r²SCAN gives ZrSnSSe3 (space group Cm, No. 8) (remark: doubtful: it includes the strain energy of another functional's geometry) a ΔH_f of -0.97 eV/atom. r²SCAN gives La2ZrTiSiGe (space group P2221, No. 17) (1:1 superlattice) a ΔH_f of -0.67 eV/atom. GGA-PBEsol predicts that PrFeGe3 (space group I4mm, No. 107) has a ΔH_f of -0.57 eV/atom. B3LYP gives AsTeS2 (space group P1, No. 1) a calculated bandgap energy of 1.83 eV. r²SCAN+D3(BJ) gives CsKCAs2 (space group C2/m) (2 + 2 superlattice) a ΔH_f of -0.11 eV/atom. AM05 gives Ag4SbBi (space group F-43m) a calculated bandgap energy of 0.00 eV. GGA-PBEsol gives CsAuCl4 (space group C2/c, No. 15) a ΔH_f of -1.01 eV/atom. r²SCAN predicts that Ga4P2SbAs (space group Cm, No. 8) (1:1 superlattice) has a ΔH_f of -0.36 eV/atom.